{"compound": "Ba4 Lu1 O10 Y3", "space_group": "Cm", "system": "biaxial ε_∥ = -3%, (010) plane", "method": "DSH+SOC", "calculated minimum direct band gap [eV]": 5.382}
{"compound": "Mg1 Pb2 Se4 Sn1", "space_group": "C2/m", "method": "M06-HF", "calculated minimum direct band gap [eV]": 4.862}
{"compound": "Bi1 Rb1 S2", "space_group": "R-3m", "method": "B3LYP", "calculated minimum direct band gap [eV]": 2.869}
{"compound": "Lu2YAlO6", "space_group": "R-3", "system": "on the lattice of La2YAlO6", "method": "PBEsol", "calculated minimum direct band gap [eV]": 3.631}
{"compound": "As1 Cu1 O1 Si1", "space_group": "R3m", "method": "MN12-SX", "calculated minimum direct band gap [eV]": 1.641}
{"compound": "ordered MgS0.5Te0.5", "space_group": "P3m1", "method": "PBE0", "calculated minimum direct band gap [eV]": 3.030}
{"compound": "wurtzite BeSe", "space_group": "P63mc", "system": "+1.5% shear strain between [1-100] and [11-20]", "method": "evGW0@r2SCAN", "calculated minimum direct band gap [eV]": 5.487, "expt.": "unstrained BeSe (zincblende, F-43m): smallest direct gap = 5.5 eV (direct gap at zone centre)"}
{"compound": "Al3 B1 Ga1 P5", "space_group": "R3m", "system": "biaxial ε_∥ = -1%, (0001) plane", "method": "vdW-DF-cx", "calculated minimum direct band gap [eV]": 1.040}
{"compound": "ZrSSe", "space_group": "P3m1", "system": "at 1.5 GPa", "method": "TASK", "calculated minimum direct band gap [eV]": 1.849}
{"compound": "H2 I1 Li1", "space_group": "P21/m", "method": "HSE06+D3", "remark": "doubtful", "calculated minimum direct band gap [eV]": 5.899}
{"compound": "Cs2 P2 Sn1", "space_group": "Ibam", "method": "HSE06", "calculated minimum direct band gap [eV]": 2.373, "m_h* (harmonic average over directions) [mₑ]": 1.075, "Hill-averaged shear modulus G_H [GPa]": 7.61, "Young's modulus (Voigt–Reuss–Hill average) [GPa]": 20.01, "polycrystalline Poisson's ratio ν (Hill average)": 0.315, "aggregate compressional wave velocity V_P [km/s]": 2.678}
{"compound": "Br2 Cl4 Hf1 Rb2", "space_group": "I4/m", "method": "HSE06", "calculated minimum direct band gap [eV]": 4.972}